According to r2SCAN meta-GGA, LaPrMg<sub>4</sub> in P4/nmm, #129 has a formation energy of -0.1 eV/atom.
According to DFT (PBE), CsPtSn4 in I4/mcm has a formation energy of -0.3 eV/atom.
At the r2SCAN meta-GGA level, NaCl-type neptunium phosphide shows a formation energy of -1.5 eV/atom.
According to r2SCAN+U, rock-salt CoO in Fm-3m has a formation energy of -1.2 eV/atom. Measurements on it find a formation enthalpy of -239.3 kJ/mol (cubic, 298 K).
According to DFT (PBE), SrBeSi in P63/mmc has a formation energy of -0.3 eV/atom.
At the DFT (PBE) level, CeZrRe3Os in P-3m1 shows a formation energy of -0.3 eV/atom.
According to r2SCAN+D4, MoO2Br2 in Cc has a formation energy of -1.4 eV/atom. In experiments on MoO2Br2 (phase not stated), the formation enthalpy is -150.4 kcal/mol (298 K).
At the r2SCAN meta-GGA level, LiIr<sub>2</sub>Al in Fm-3m, #225 shows a formation energy of -0.6 eV/atom.
At the r2SCAN+rVV10 level, Ba<sub>8</sub>Ge<sub>8</sub>H<sub>3</sub> in Cmm2, #35 shows a formation energy of -0.7 eV/atom.
At the r2SCAN meta-GGA level, ThNiGe in P6<sub>3</sub>/mmc, #194 shows a formation energy of -0.8 eV/atom.
According to r2SCAN meta-GGA, ZrF4 in P21/c has a formation energy of -4.0 eV/atom. In experiments on ZrF4 (C2/c), the formation enthalpy is -1911 kJ/mol (298 K, fluorine bomb calorimetry).
According to r2SCAN+rVV10, Ra<sub>3</sub>SbN in Pm-3m, #221 has a formation energy of -0.8 eV/atom.
At the r2SCAN meta-GGA level, La2LuScO6 in R3 shows a formation energy of -3.7 eV/atom.
According to r2SCAN meta-GGA, YBiO<sub>2</sub>Br<sub>2</sub> in Pmma, #51 has a formation energy of -2.2 eV/atom.
According to r2SCAN+rVV10, Ba2SrBr6 in Immm has a formation energy of -2.5 eV/atom.
At the r2SCAN meta-GGA level, CuPtSbS<sub>2</sub> in Cmc2<sub>1</sub>, #36 shows a formation energy of -0.5 eV/atom.